formula & space group & case & method & bulk modulus K [GPa] \\
\hline
ordered In$_{0.5}$Ga$_{0.5}$Se & Pmn2$_1$, No. 31 & - & PET-OMAD-S (machine-learned potential) & 29 \\
Ti$_4$P$_2$IBr & P$\bar{6}$m2, No. 187 & superlattice with 1/1 periodicity & DFT-PBE & 84 \\
HfTaZr2Nb2N6 & P3m1 & 1 + 1 superlattice & PET-OMat-S (machine-learned potential) & 266 \\
Co$_3$Ni & Imm2, No. 44 & - & EAM (force field) & 182 \\
Ta$_2$VN$_3$ & P$\bar{6}$, No. 174 & - & SevenNet-0 (machine-learned potential) & 270 \\
Nb$_6$IrAu & P$\bar{4}$m2, No. 115 & superlattice with 2/2 periodicity & PET-MAD-S 1.6 (machine-learned potential) & 167 \\
SbAsSSeI$_2$ & P2$_1$, No. 4 & superlattice with 2/2 periodicity & PET-MAD-S 1.6+D3(BJ) (machine-learned potential) & 16 \\
PdCd$_2$Zn & Pmm2, No. 25 & - & PET-MAD-S 1.6 (machine-learned potential) & 89 \\
PdRuCo$_8$ & P2/m, No. 10 & superlattice with 1/1 periodicity & MACE-MPA-0 (machine-learned potential) & 195 \\
TaTiNb$_2$Re$_4$ & P2$_1$/m, No. 11 & superlattice with 2/2 periodicity & MACE-MPA-0 (machine-learned potential) & 301 \\
In$_2$GaAlSb$_2$As$_2$ & P$\bar{4}$m2, No. 115 & superlattice with 4/4 periodicity & PET-MAD-S 1.6 (machine-learned potential) & 53 \\
IrCoSi$_2$ & Pmc2$_1$, No. 26 & - & MACE-MPA-0 (machine-learned potential) & 187 \\
CaZrIr$_4$ & F$\bar{4}$3m, No. 216 & superlattice with 1/1 periodicity & PET-OMAD-S (machine-learned potential) & 225 \\
Ru$_2$SiP & Pmc2$_1$, No. 26 & - & SevenNet-l3i5 (machine-learned potential) & 121 \\
NaAgCl$_2$ & Pmmm, No. 47 & superlattice with 3/3 periodicity & DFT-PBEsol & 37 \\
Co$_4$Mn$_2$TiSb & P4/nmm, No. 129 & superlattice with 2/2 periodicity & PET-OMat-S (machine-learned potential) & 151 \\